DFT results

crystal & space group & case & method & remark & vertical defect-to-conduction-band transition energy, initial charge -1 [eV] & vertical emission energy for radiative hole capture at charge state -1 [eV] \\
\hline
zinc-blende GaAs & F-43m & interstitial Ir, net spin 1 μB at charge 0 and 0 μB at charge -1 & DFT (r2SCAN) & such energies were too low in their lab check & 0.30 & 0.66 \\